## clean Cu(111) vs. methylated amorphous SiO2 as a proxy for SiOCH, with Si-CH3 and OH densities of 2.8 and 1.4 nm⁻², initial uptake of bis(ethylcyclopentadienyl)ruthenium after the inhibitor pyridine (100 Pa; a layer with a one-molecule gap in each cell wherever it stays), precursor gas at 10 Pa
transition-state theory on optB88-vdW//r2SCAN+rVV10 (no better than guessing on published processes) results
remark: r2SCAN+rVV10 missed its lab check on sticking probabilities; first steps on ideal surfaces, not a film's selectivity; one patch of a glass that a learned potential made; the limits are for a further step that takes 1 s or no time; the slab may have a lower form; this approach missed its lab check on selectivity; uptake on Cu(111) is rough; uptake on SiOCH may be too high
lower limit of log10 of the uptake rate on Cu(111) over that on SiOCH (150 °C): 9.4
lower limit of log10 of the uptake rate on Cu(111) over that on SiOCH (250 °C): 9.8
lower limit of log10 of the uptake rate on Cu(111) over that on SiOCH (350 °C): 7.6
upper limit of log10 of the uptake rate on Cu(111) over that on SiOCH (150 °C): 18.1
upper limit of log10 of the uptake rate on Cu(111) over that on SiOCH (250 °C): 13.2
upper limit of log10 of the uptake rate on Cu(111) over that on SiOCH (350 °C): 10.4